{"formula": "N-covered Cu(111) at a coverage of 18.2 N atoms/nm², starting from the clean surface", "case": "periodic surface cell, 0.66 nm² in area", "xc": "r2SCAN+rVV10", "remark": "a rebuilt layer, which a real surface needn't reach; from a provisional projection", "pre-modification mean ICOHP of intact back bonds to Cu for lifted surface Cu coordinated by 2 added N [eV]": -0.86, "⟨ICOHP⟩ of intact backbonds to Cu after modification (lifted surface Cu bound to 2 added N) [eV]": -0.49}